{"formula": "W3Ta", "sg": "No. 10", "xc": "rMS-RPBEl", "ΔEf [eV/atom]": -0.08}
{"formula": "TaTiSb", "sg": "No. 139", "xc": "MS2", "remark": "doubtful: it includes the strain energy of another functional's geometry", "ΔEf [eV/atom]": -0.38}
{"formula": "Ga3ZnCa", "sg": "No. 119", "xc": "WC", "ΔEf [eV/atom]": -0.40}
{"formula": "NbSi5C6", "sg": "No. 156", "xc": "vdW-DF-cx", "remark": "doubtful: it includes the strain energy of another functional's geometry", "ΔEf [eV/atom]": -0.13}
{"formula": "AlZn2AgS4", "sg": "No. 121", "xc": "SevenNet-l3i5+D3(BJ) (machine-learned potential)", "ΔEf [eV/atom]": -0.84}
{"formula": "In4AuAg", "sg": "No. 123", "xc": "LAK", "remark": "doubtful: it includes the strain energy of another functional's geometry", "ΔEf [eV/atom]": -0.11}
{"formula": "KCsSe", "sg": "No. 166", "xc": "MACE-MPA-0 (machine-learned potential)", "ΔEf [eV/atom]": -1.10}
{"formula": "Ti6PtGa", "sg": "Pm-3", "xc": "r²SCAN", "ΔEf [eV/atom]": -0.52}
{"formula": "Al2Ga2InAs5", "sg": "No. 119", "xc": "BLYP+D3(BJ)", "remark": "doubtful: it includes the strain energy of another functional's geometry", "ΔEf [eV/atom]": -0.43}
{"formula": "Ga2Mn", "sg": "No. 191", "xc": "PBEsol", "ΔEf [eV/atom]": 0.13}
{"formula": "Pt3Se6S2", "sg": "No. 1", "xc": "r²SCAN", "ΔEf [eV/atom]": -0.21}
{"formula": "WMoN", "sg": "No. 59", "xc": "HSE06", "ΔEf [eV/atom]": -0.20}
{"formula": "TaBiV2O10", "sg": "Amm2", "xc": "PBEsol", "ΔEf [eV/atom]": -1.96}
{"formula": "HgZnSSe", "sg": "R3m", "xc": "r²SCAN", "ΔEf [eV/atom]": -0.53}
{"formula": "Al3InBa2", "sg": "No. 8", "xc": "PBEsol", "ΔEf [eV/atom]": -0.33}
{"formula": "Zr2AuAg", "sg": "P4/mmm", "xc": "LDA", "ΔEf [eV/atom]": -0.34}